compound & functional & E_ads(O) at 1/4 ML [eV] & differential O adsorption energy from 1/4 to 1/2 ML [eV] & oxygen adsorption energy for the coverage step from 1/2 to 1 ML [eV] & perpendicular O vibrational frequency at 1/4 ML [cm^-1] \\
\hline
O on the Ru(0001)-supported V monolayer with an interlayer of Os & r2SCAN (VASP) & -6.34 & -5.20 & -4.21 & 524 \\